According to r2SCAN, a neutral germanium-site vacancy (site 4 of 4) in SnGe<sub>4</sub> [C2/m] (30-atom simulation cell, Sn-rich chemical potentials) has an E<sub>form</sub> of 2.73 eV.
According to PET-MAD-S 1.6 (machine-learned potential), a neutral W-on-Mo antisite (next to 2 Ta and 6 W) in TaW5Mo6 [Immm] (24-atom cell, from the pure elements) has an E<sub>form</sub> of 0.05 eV.
At the PBEsol level, a neutral tellurium self-interstitial in Sc<sub>7</sub>As<sub>2</sub>Te<sub>2</sub> [Imm2] (pure-element reservoirs, 33-atom supercell) shows an E<sub>form</sub> of 0.04 eV.
At the LDA level, a neutral Bi vacancy in CoCuSnBi [P3m1] (36-atom cell, from the pure elements) (remark: doubtful: it includes the strain energy of another functional's geometry) shows an E<sub>form</sub> of 2.51 eV.